First-principles data

r²SCAN predicts that Sr2Ag16Hg (R3m) has a volume of 20 Å³/atom.